Computed values

Crystal, Space group, System, Method, Remark, Result
1T-platinum disulfide, -, S-site vacancy (VS), r2SCAN+rVV10 with HSE06 band edges, -, photoluminescence linewidth at 300 K for recombination of a valence-band hole with the defect in charge state -1 0.22 eV
potassium lanthanum sulfide, R3̄m, S-site vacancy (VS), r2SCAN+rVV10 with HSE06 band edges, further charges may be stable, photoluminescence linewidth at 300 K for recombination of a valence-band hole with the defect in charge state +1 0.45 eV
Si2ON2, Cmc21, C on O's site, r2SCAN with HSE06 band edges, -, photoluminescence linewidth at 300 K for recombination of a valence-band hole with the defect in charge state -1 0.69 eV
alumotantite (aluminum tantalate), -, Si substitutional on Al (SiAl), r2SCAN with HSE06 band edges, further charges may be stable, photoluminescence linewidth at 300 K for recombination of a valence-band hole with the defect in charge state 0 0.65 eV
tetragonal lanthanum oxyfluoride, P4/nmm, La-site vacancy (VLa), r2SCAN with HSE06 band edges, -, FWHM at 300 K of the luminescence from electron capture by a centre of charge -2 0.69 eV
In₃GaP₄, P4̄3m, P antisite on the Ga site (PGa), r2SCAN with HSE06 band edges, -, photoluminescence linewidth at 300 K for recombination of a valence-band hole with the defect in charge state +1 0.26 eV
hexagonal InGaO₃, -, "N substitutional on O (NO), 2b (0, 0, 0.25)", r2SCAN with HSE06 band edges, -, photoluminescence linewidth at 300 K for recombination of a valence-band hole with the defect in charge state -1 0.66 eV
Sr₂RhTaO₆, I4/m, Rh antisite on the Ta site (RhTa), r2SCAN with HSE06 band edges, further charges may be stable, photoluminescence linewidth at 300 K for recombination of a valence-band hole with the defect in charge state -2 0.36 eV
Y₃ScO₆, Ia3̄, Mg substitutional on Sc (MgSc), r2SCAN with HSE06 band edges, -, FWHM at 300 K of the luminescence from electron capture by a centre of charge 0 0.69 eV
alpha-calcium fluoride, -, Sc substitutional on Ca (ScCa), r2SCAN with HSE06 band edges, -, photoluminescence linewidth at 300 K for recombination of a valence-band hole with the defect in charge state 0 0.77 eV
GeSiS₃, P2₁/c, Si-site vacancy (VSi), r2SCAN+rVV10 with HSE06 band edges, further charges may be stable, FWHM at 300 K of the luminescence from electron capture by a centre of charge -1 0.43 eV
NaZnP, P4/nmm, native Zn interstitial (Znᵢ), r2SCAN with HSE06 band edges, further charges may be stable, photoluminescence linewidth at 300 K for recombination of a valence-band hole with the defect in charge state 0 0.28 eV